Simulation summary

r2SCAN+rVV10 run on a-SiO₂ (4.1 OH/nm²), C atom (in C2H5; bonded to 3 H and C) of reacted AlEt3 (split into C4H10Al (on O) and C2H5 (on Si)), coverage 0.69 per nm² (remark: one small patch, and a learned potential made the glass; the surface is metastable, as it has a lower form; other products may be lower) finished: shortest bond length C-H = 1.08 Å, longest bond length C-H = 1.09 Å, bond length C-C = 1.52 Å, height above the adsorbate-free surface's top heavy atom = -1.2 Å